DFT results

Calculations on Sc4Rh8Zn2InGe (space group #12) with DFT (LDA) (remark: doubtful: it includes the strain energy of another functional's geometry) yield an energy of mixing from Sc2Rh4ZnIn and Sc2Rh4ZnGe in the R-3m structure of -2.965 meV/atom.